aqueous reaction of OH⁻ and N(CH3)4⁺ with Si(NH2)F2-N(SiH3)2 (a model cluster for Si3N4) that breaks the Si–N bond, 3 further explicit waters, etchant at 1 mol/L, its parts already together, associative path by B3LYP-D4/C-PCM (remark: this method missed its lab check; ωB97M-V's Si-N barriers are far below those from measured etch rates) -> free energy difference at 25 °C between the two points that fix the ωB97M-V barrier (upper minus lower) 69.4 kJ/mol
a-In–Ga–Zn–O with cation ratio In:Ga:Zn = 1:2:1, O atom (bonded to 2 In, 1 Ga and 1 Zn; to 2 In and 1 Ga without the defect; 3.53 Å from the defect) at interstitial H (charge -1; as a hydroxyl; nearest metals In at 2.7 Å, In at 2.9 Å, Ga at 3.1 Å, Ga at 3.2 Å and In at 3.2 Å) by r²SCAN (remark: such values missed their lab check; a learned potential made the glass; metals trap two of the electrons, and in HSE06 such forms are almost never as stable as charge +1; includes a lasting rearrangement of the glass) -> C_Q (e²qQ/h) of ¹⁷O -3.75 MHz, electric-field-gradient (EFG) asymmetry η 0.15
α-cristobalite SiO2(101) with 4.9 single silanols per nm², band of the symmetric Si-C stretch of CH3 bonded to Si (mixed with the symmetric Si-O stretch of O bonded to two Si; one mode per cell) at the reacting site before the step O-SiMe3* + Sn(NMe2)4 → O-Sn(NMe2)3* + SiMe3(NMe2) (earlier: SiMe3(NMe2) binds at O-H and loses NMe2 as HNMe2), 1.6 nm² cell by PBEsol (remark: not checked against measurements; less sure, as it couples to atoms that were held; rough, from few k-points) -> IR intensity per cell summed over both in-plane directions 2.2 km/mol
O2 as a molecular interstitial in an amorphous oxide with cation composition In:Ga = 1:5, Fermi level at the conduction band minimum, against O2 gas by HISS (remark: a learned potential made the glass; not checked against measurements, and a related check on crystals missed; without dispersion) -> std. dev. of E_form over sites bordering voids at charge 0 0.28 eV, std. dev. of E_form over sites bordering voids at charge -1 0.31 eV, std. dev. of E_form over sites bordering voids at charge -2 0.32 eV
a-In–Ga–Zn–O with cation ratio In:Ga:Zn = 2:1:3, O atom (bonded to 3 In and 1 Zn; 2.85 Å from the defect) at an O vacancy holding one H (charge +1; as H on metal; the missing O was bonded to 2 In and 2 Zn; nearest metals Zn at 1.8 Å, In at 2.0 Å, In at 2.5 Å, Zn at 2.7 Å and In at 3.5 Å) by r²SCAN (remark: such values missed their lab check; a learned potential made the glass) -> C_Q (e²qQ/h) of ¹⁷O 1.79 MHz, electric-field-gradient (EFG) asymmetry η 0.70
Al(CH3)2Cl* splitting into Al(CH3)Cl* and CH3* on the (001) facet of θ-CuAl2, Al-terminated, with 2.2 dmap ligands per nm² preadsorbed, 1.83 nm² cell, dmap: 1-dimethylamino-2-propoxide by harmonic transition-state theory on optB88-vdW//rev-vdW-DF2 (remark: the same calculation in rev-vdW-DF2 missed its lab check on clean surfaces' barriers; the surface itself rearranges; the layer rearranges into a higher form than its reference, and a lower one may exist; getting through the layer probably has a higher barrier; may be too fast, as any rise to the separated fragments isn't counted) -> decadic logarithm of the forward rate coefficient in s⁻¹ at 200 °C 5.6, decadic logarithm of the forward rate coefficient in s⁻¹ at 300 °C 6.9, decadic logarithm of the forward rate coefficient in s⁻¹ at 400 °C 7.7, log10 of the reactive sticking coefficient at 300 °C, neglecting site blocking by the layer 0.0
cubic cobalt silicide (CoSi2) (Fm-3m, no. 225), (111) cleavage through a layer of substitutional S on Si sites, fluorite-type structure, 2.05 S per nm² or 1 per 4 primitive cells of the plane, neutral cell, cut between atomic planes 1.53 Å apart, with Si outermost on both sides by PBEsol on rescaled r2SCAN geometries (remark: not checked against measurements) -> E_seg per S atom (bulk → relaxed cleavage surface, negative values weaken cohesion) -1.71 eV, relative shift of the relaxed separation work from the pure-crystal value -16.3 %, relaxed W_sep (total for the two surfaces) 2.86 J/m²
gallium antimonide (GaSb), missing Sb atom, net spin 1 μB at charge 0 and 0 μB at charge -1 by r²SCAN (remark: one charge is never the lowest (negative U); the same atoms are lower as another defect; from an extrapolated curve; such values missed their lab check) -> lattice relaxation energy in charge state 0, starting from the relaxed structure of charge state -1 0.30 eV
the reaction N(CH3)2* → CH3NCH2* + H* on Al-terminated Ni2Al3(10-11) by RPBE//rev-vdW-DF2 (remark: the barrier may be too low, as DFT didn't follow the whole path) -> activation barrier relative to the adsorbed reactant 1.10 eV
alpha-Al2O3 (R-3c, no. 167), Sc substitutional on Al, charge -1, spin 1/2, about C1 symmetry, nucleus: Al with 6 O at 1.84 to 2.00 Å, 2.84 Å from the atom with the most spin, mean of 2 alike by HSE06 (remark: the isotropic part lacks core polarization) -> aluminum-27 A-tensor principal value closest to zero 7.37 MHz, principal ²⁷Al hyperfine coupling of second-largest magnitude 7.61 MHz, principal ²⁷Al hyperfine coupling of largest magnitude 9.30 MHz
m-HfO2(001) between two Ti3AlC(001) contacts, O atom (bonded to 3 Hf at 2.01 to 2.22 Å; 2.9 Å from the defect's centre; 4.8 Å into the monoclinic HfO2(001) from the electrode's outer plane) at Cl on O's site (2.2 Å into the monoclinic HfO2(001) from the electrode's outer plane) in a stack by r2SCAN ΔSCF (remark: atoms' shifts narrowly missed their lab check; one small model of the interface; the stack's own moments are left out; the oxide's binding energies are probably too high) -> Fermi-level-referenced O 1s binding energy (calibrated with one measured line) 531.43 eV
Sc diffusion along the Σ5 (310)[001] symmetric tilt grain boundary in fcc Rh by PBEsol (remark: the same calculation in r2SCAN missed its lab check; may depend on the cell's width) -> migration energy of the Sc interstitial or interstitialcy along [001] 1.25 eV, migration energy of the Sc interstitial or interstitialcy along [1-30] 1.53 eV
fluorinated m-HfO2(-111) with 18.3 F/nm², reaction Hf* + 4 F* + 3 HCOOH(g) → Hf vacancy + HfF(HCOO)3(g) + 3 HF(g) at a top Hf atom (originally bonded to 6 F; already out on the surface, 6.3 Å from its lattice site), in a rebuilt form of the surface, 1.31 nm² cell by ωB97M-V//r2SCAN+rVV10 (remark: r2SCAN+rVV10 missed its lab check on which materials etch; the surface has many rebuilt forms, and lower ones may exist; the surface is metastable, as it has a lower form) -> overall reaction energy, normalized per atom removed 2.89 eV
Si(111) bearing one H on each top Si atom, 5.2 per nm² of these then exchanged for Cl, one impact of a neutral 50 eV Ar atom, incident along the normal, on a line that passes 1.16 Å from Cl 2.0 Å above the top and 1.16 Å from Si 0.1 Å below the top, slab at 0 K, depths below the host's highest atom, negative above it by r2SCAN molecular dynamics (remark: one trajectory, not a mean) -> E_kin of the projectile at 23.3 fs 30.41 eV, E_kin of the projectile at 28.7 fs 30.95 eV, E_kin of the projectile at 77.5 fs 3.12 eV, E_kin of the projectile at 195.4 fs 2.68 eV, E_kin of the projectile at 332.3 fs 2.36 eV, E_kin of the projectile at 443.6 fs 2.33 eV
elementary step CH3CH2I* → CH2CH2I* + H* on CH2CHCH2-covered Ir(111) with 2.9 preadsorbed CH2CHCH2 per nm², 1.03 nm² cell by rev-vdW-DF2 (remark: this method missed its lab check on clean surfaces' barriers; the layer rearranges into a higher form than its reference, and a lower one may exist; any barrier to entering the layer is left out; further bonds break past the saddle) -> transition-state energy relative to the gas-phase reactant -0.48 eV
bare, unpassivated amorphous HfO2, Cl atom (bonded to Hf of the surface) of reacted HCl (split into Cl (on Hf) and H (on O)), coverage 0.84 per nm² by PBEsol ΔSCF on r2SCAN+rVV10 geometries (remark: its lab check passed, but had no case like this; one small patch, and a learned potential made the glass; other products may be lower) -> Cl 2p3/2 binding energy (referenced to the vacuum level of the adsorbate-free surface, calibrated to one measured line) 203.65 eV
fluorinated wurtzite ZnO(10-10) slab, 11.9 F per nm², reacted ClF3 (split into ClF2 (on O and Zn) and F (on Zn)), coverage 0.75 per nm² by r2SCAN on r2SCAN+rVV10 geometries (remark: the surface is metastable, as it has a lower form; other products may be lower) -> vacuum level with the adsorbate relative to that of the adsorbate-free surface -0.07 eV
β-Ga2O3, Zr substitutional on Ga next to a native O interstitial, charge 0, spin 1/2, on the Ga site with 6 O at a mean 2.00 Å, about C1 symmetry, nucleus: Ga with 4 O at 1.83 to 1.89 Å, 2.38 Å from the atom with the most spin by HSE06 (remark: this charge is never the stable one; the isotropic part lacks core polarization) -> isotropic hf interaction constant a of ⁶⁹Ga -42.3 MHz, Ga-69 dipolar hyperfine constant A_dip (A∥ = A_iso + 2A_dip) -1.18 MHz
monoclinic ZrO2 (P21/c), Os on Zr's site, charge -3, spin 1/2, about C1 symmetry, nucleus: Zr with 7 O at 2.06 to 2.22 Å, 3.55 Å from the atom with the most spin by HSE06 (remark: hardly checked against measurements for such a metal; this charge is never the stable one; the isotropic part is numerically unsure by about 3 MHz; the isotropic part lacks core polarization) -> A(⁹¹Zr) principal value (smallest in magnitude) -4.37 MHz, ⁹¹Zr hyperfine interaction tensor eigenvalue of second-largest magnitude -4.58 MHz, A(⁹¹Zr) principal value (largest in magnitude) -6.95 MHz
H interstitial in 3:1:2 (In:Si:Zn) amorphous In-Si-Zn oxide, charge -1, as a hydroxyl whose O is bonded to Zn at 2.02 Å, Zn at 2.10 Å, In at 2.23 Å, with the next O 2.06 Å from H by r²SCAN (remark: a learned potential made the glass; this method's wavenumbers just missed their lab check) -> ω(O-H), harmonic stretch 3687 cm^-1, O–H bond length 0.967 Å, H Bader charge 0.56 e
germanium (001) (clean, 2x1 reconstruction), band of the rock of SiH2 bonded to Ge and Si (mixed with the rock of SiH3 bonded to Si; one mode per cell) at the reacting site after the step Si2H6(g) → Si2H5* + H* (at neighbouring atoms of two dimers in one row (bare Ge and bare Ge)), 2.6 nm² cell by rev-vdW-DF2 (remark: not checked against measurements; the product may have lower forms) -> IR intensity per cell with the field normal to the surface 0.2 km/mol
O vacancy in the near-interface region of SiO2 on polar-face GaN, 6.1 Å into the amorphous SiO2 from interface 1, the Ga face, (0001), of GaN against SiO2, total charge +1, reaction: Si-H-Si → Si-Si + H on a nearby anion by r²SCAN (remark: one path at one site in one model; more than one step, with one saddle converged; the products have a lower arrangement; only H's modes are counted; not checked against measurements) -> zero-point energy of the transition state minus that of the reactant state, with hydrogen -0.053 eV, ΔZPE of the forward barrier for D -0.037 eV, zero-point contribution to the barrier of the back reaction with hydrogen -0.164 eV, zero-point contribution to the barrier of the back reaction with deuterium -0.116 eV, zero-point energy correction to the reaction energy, with hydrogen 0.111 eV, ΔE_ZPE (reaction, D) 0.079 eV
Ni (Fm-3m), Pd on Ni's site next to a vacancy of Ni, in the lowest form on its migration path by RPBE (remark: a rival form or path lies close; this method missed its lab check) -> defect relaxation volume 1.1 Å^3
bare (100) surface of MgO, etch step PF3(g) → F (on 2 Mg) + PF2 (on 2 Mg and 1 O), with the surface's Mg-O parted (PF3 breaking its P-F bond), 1.41 nm² cell by r2SCAN+rVV10 (remark: not checked against measurements; the path starts from an adduct; the saddle covers only a later part of the step; the saddle may be that of another motion) -> reaction barrier relative to the initial structure of the pathway 1.10 eV, saddle-point energy relative to the separated-reactant asymptote -0.31 eV